Simulation summary

Q: What does r2SCAN give for Y solute in RuSi (Pm-3m) (chemical-potential range limited by precipitation of the pure elements or by vacancies forming spontaneously, without other compounds as competing phases) (remark: this method missed its lab check; may not be converged with the cell's size; this route is in doubt)?
A: The equilibrium E<sub>a</sub> for Ru-vacancy-assisted diffusion from the ground-state site, Ru-rich is 5.94 eV and the Si-rich equilibrium activation enthalpy of diffusion via V_Ru, with its most stable site as the zero of energy is 5.13 eV.

Task: estimate the PBEsol on r²SCAN geometries result for Os solute in RuTi (Pm-3m) (chemical-potential range limited by precipitation of the pure elements or by vacancies forming spontaneously, without other compounds as competing phases) (remark: the same calculation in r2SCAN missed its lab check).
Answer: equilibrium E<sub>a</sub> for Ru-vacancy-assisted diffusion from the ground-state site, Ru-rich 7.73 eV and Ti-rich equilibrium activation enthalpy of diffusion via V_Ru, with its most stable site as the zero of energy 6.22 eV

Task: estimate the r2SCAN result for Pd solute in Ru<sub>2</sub>Al<sub>3</sub> (I4/mmm) (chemical-potential range limited by precipitation of the pure elements or by vacancies forming spontaneously, without other compounds as competing phases) (remark: this method missed its lab check; this route is in doubt).
Answer: equilibrium E<sub>a</sub> for Ru-vacancy-assisted diffusion from the ground-state site, Ru-rich 5.81 eV, Ru-rich equilibrium activation enthalpy of diffusion via V_Al, with its most stable site as the zero of energy 3.72 eV, Al-rich equilibrium activation enthalpy of diffusion via V_Ru, with its most stable site as the zero of energy 3.90 eV and equilibrium E<sub>a</sub> for Al-vacancy-assisted diffusion from the ground-state site, Al-rich 8.19 eV